Simulation summary

Task: estimate the RPBE//rev-vdW-DF2 result for the reaction Al(EtCp)* → Al* + (EtCp)* on Al/Co-terminated CoAl(110) (remark: this method puts whole depositions too far uphill).
Answer: ΔE_rxn (species adsorbed separately) 1.09 eV

Task: estimate the ωB97M-V//r²SCAN+rVV10 result for the reaction SiH2Cl* + H* → SiH2* + HCl(g) (elimination from an adsorbed fragment; the group's Cl leaves with the other site's H, and its Si atom bonds to that site) at two neighbouring atoms of a step's edge (C-SiH2Cl and C-H) on otherwise H-covered 4H-SiC(0001) with bilayer steps (2.62 nm² cell) (remark: not checked against measurements; the reference surface relaxed to a lower form).
Answer: reaction energy with products at infinite separation 3.38 eV, reaction energy with products still adsorbed 3.16 eV and energy of desorption of the gaseous product 0.23 eV

Q: What does rev-vdW-DF2 give for the reaction CCHCHCCHC* → CHCCHCHC* + C* on Ru(10-11) (remark: not checked against measurements)?
A: The ΔE_rxn (species adsorbed separately) is -0.06 eV.

Task: estimate the optB88-vdW//rev-vdW-DF2 result for the reaction AlH(N(CH3)3)* → Al(N(CH3)3)* + H* on Al-terminated RuAl(100) (remark: this method puts whole depositions too far uphill).
Answer: ΔE_rxn (species adsorbed separately) 0.43 eV

Q: What does optB88-vdW//rev-vdW-DF2 give for decomposition of adsorbed CHCHC to adsorbed C₂H₂ and adsorbed atomic carbon on Ni/Si-terminated NiSi(111) (remark: not checked against measurements; the surface itself rearranges)?
A: The ΔE_rxn (species adsorbed separately) is 0.31 eV.

Q: What does RPBE//r²SCAN+rVV10 give for the reaction Si(OH)(OtBu)3 → Si(OtBu)3* + OH* (Si(OH)(OtBu)3 = tris(tert-butoxy)(hydroxy)silane) on clean Mo(110) (1.12 nm² cell) (remark: not checked against measurements)?
A: The reaction energy from the separated reactants to the adsorbed products, with the surface annealed is 0.49 eV.

Q: What does r²SCAN+rVV10//rev-vdW-DF2 give for the reaction Ti(C2H5)Br3* → Ti(C2H4)Br3* + H* on Al-terminated Al3Ti(110) (remark: this method puts whole depositions too far uphill)?
A: The ΔE_rxn (species adsorbed separately) is 0.36 eV.

Q: What does HSE06-D3(BJ)//r²SCAN+rVV10 give for the etch step (*F)3(*O)2(*OH)HfF → the surface without it + HfF4(g) (HfF4 leaving; once the site has reacted with 4 HF) on HfO₂(001) (monoclinic phase, bare surface) (1.06 nm² cell) (remark: not checked against measurements; it's only for a move to another site; the surface is metastable, as it has a lower form)?
A: The ΔE_rxn (to adsorbed products) is 0.87 eV.

Task: estimate the r²SCAN+rVV10//rev-vdW-DF2 result for cleavage of hydrogen from surface-bound CH₃CHC, with CH₂CHC and H both staying adsorbed, on Al₃Ta(110) terminated by aluminum (remark: not checked against measurements).
Answer: ΔE_rxn (species adsorbed separately) 0.70 eV

Q: What does rev-vdW-DF2 give for the decomposition of surface-bound BCl₃ to surface-bound BCl₂ and chlorine adatom on W(110) (remark: not checked against measurements)?
A: The ΔE_rxn (species adsorbed separately) is -0.91 eV.

Task: estimate the optB88-vdW//rev-vdW-DF2 result for the reaction CH₃OH* + Cl* → CH₃O* + HCl* on Rh(111) precovered with 6.0 Cl per nm² (1.01 nm² cell) (remark: not checked against measurements).
Answer: ΔE_rxn (species adsorbed separately) 1.09 eV

Task: estimate the optB88-vdW//rev-vdW-DF2 result for the dissociation of CH₃C(CH)N* into CH₂C(CH)N* and H* on Si-terminated hexagonal MoSi₂(101̄1) (remark: not checked against measurements).
Answer: ΔE_rxn (species adsorbed separately) 0.20 eV

Task: estimate the optB88-vdW//rev-vdW-DF2 result for the decomposition of surface-bound BCl₂ to surface-bound BCl and chlorine adatom on Ni(111) (remark: not checked against measurements).
Answer: ΔE_rxn (species adsorbed separately) -0.93 eV

Q: What does r²SCAN+rVV10 give for the reaction O-H* + O-ZrCl3* → (O)2ZrCl2* + HCl (later ligand exchange; following O-H* + ZrCl4 → O-ZrCl3* + HCl; the grafted Zr is bonded to one O and two OH of the surface) on hydroxylated α-Al₂O₃(0001) surface (15.3 bridging OH nm⁻²) (1.37 nm² cell) (remark: not checked against measurements)?
A: The reaction energy to separated products at the most favorable site found is 1.75 eV.

Q: What does optB88-vdW//rev-vdW-DF2 give for the reaction Pt(cyclo[CH2CH2CHCHCH2CHCHCH])* → Pt* + cyclo[CH2CH2CHCHCH2CHCHCH]* on Si-terminated PtSi(011) (axes b < a < c) (remark: this method puts whole depositions too far uphill; the surface itself rearranges)?
A: The ΔE_rxn (species adsorbed separately) is 0.65 eV.

Task: estimate the ωB97M-V//r²SCAN+rVV10 result for the reaction Ru(tmm)(CO)3 → Ru(tmm)(CO)2* + CO (Ru(tmm)(CO)3 = tricarbonyl(trimethylenemethane)ruthenium) at a full inhibitor layer of methanesulfonic acid (bound by MeSO3H + OH* → CH3SO3* + H2O; 3.4 per nm²), less one molecule per cell, on a-SiO₂ slab with 4.1 surface OH per nm² (1.45 nm² cell) (remark: not checked against measurements; a product has no bond to the surface, and might desorb; one patch of a glass that a learned potential made; the slab has a lower form).
Answer: reaction energy to the adsorbed products, relative to the separated reactants 0.66 eV and reaction energy including product desorption, relative to the separated reactants 0.95 eV

Task: estimate the ωB97M-V//r²SCAN+rVV10 result for the reaction O-H* + HfCp(OMe)3 → O-Hf(C5H5)(OMe)2* + MeOH (HfCp(OMe)3 = (cyclopentadienyl)trimethoxohafnium) on β-Si₃N₄(0001) with 6.0 OH/nm² and 6.0 NH/nm² (1.50 nm² cell) (remark: not checked against measurements; the slab has a lower form).
Answer: reaction energy to the adsorbed products, relative to the separated reactants -1.80 eV, reaction energy including product desorption, relative to the separated reactants -1.07 eV and energy required to desorb the gaseous product 0.73 eV

Task: estimate the optB88-vdW//r²SCAN+rVV10 result for the reaction [C4H7O]* + Mo(cht)(CO)3 → [C4H7O]Mo(cht)(CO)2* + CO (Mo(cht)(CO)3 = tricarbonyl(cycloheptatriene)molybdenum) at a full inhibitor layer of butanal (bound by butanal → C4H7O* + ½ H2; 5.6 per nm²), less one molecule per cell, on bare TiN(100) (1.78 nm² cell) (remark: not checked against measurements; the separated products may be too high).
Answer: reaction energy including product desorption, relative to the separated reactants 1.53 eV

Task: estimate the rev-vdW-DF2 result for the bond-breaking step that turns adsorbed CH₃CH₂CH₂CH₃ into adsorbed CH₃CH₂CH₂CH₂ plus hydrogen adatom on Al/Sc-terminated Al₃Sc(111) (remark: not checked against measurements).
Answer: ΔE_rxn (species adsorbed separately) 0.06 eV

Task: estimate the rev-vdW-DF2 result for the reaction CH* → C* + H* on Si-terminated NiSi2(111) (remark: not checked against measurements).
Answer: ΔE_rxn (species adsorbed separately) 1.03 eV

Q: What does optB88-vdW//rev-vdW-DF2 give for the reaction Mo((CH3)3CN)* → Mo(CH3C(CH2)(CH3)N)* + H* on Si-terminated Mo3Si(110) (remark: this method puts whole depositions too far uphill)?
A: The ΔE_rxn (species adsorbed separately) is 0.66 eV.

Q: What does r²SCAN+rVV10//rev-vdW-DF2 give for decomposition of adsorbed Rh(CH₃)Cl₂ to adsorbed RhCl₂ and adsorbed CH₃ on Al/Rh-terminated RhAl(110) (remark: this method puts whole depositions too far uphill)?
A: The ΔE_rxn (species adsorbed separately) is -0.41 eV.

Task: estimate the RPBE//r²SCAN+rVV10 result for the reaction AsHC(CH3)3* → AsH* + H* + CH2C(CH3)2(g) (β-hydride elimination; the group's β H atom goes to a surface Si atom that is two bonds from its site) at the two atoms of one dimer (Si-AsHC(CH3)3 and Si-H) on otherwise clean Si(001)-2×1 (2.36 nm² cell) (remark: not checked against measurements; a bare dimer is flat rather than buckled in some state).
Answer: reaction energy with products at infinite separation 0.38 eV, reaction energy with products still adsorbed 0.55 eV and energy of desorption of the gaseous product -0.18 eV

Q: What does r²SCAN+rVV10 give for the reaction Ti-O + NH3 → Ti-NH2 + H-O of one molecule with one Ti-O bond in amorphous TiO2 (at one 1.92 Å bond picked as typical, with the attacked Ti bonded to 6 O, and the leaving O to 3 Ti at angles of 97° and 155° to the bond) (remark: this method missed its lab check on reaction energies; a learned potential made the glass; other bonds change too; the search is unsure in glasses with a metal; the attacked bond doesn't fully break)?
A: The reaction energy relative to the gas-phase molecule and the pristine glass (negative = exothermic) is 1.11 eV.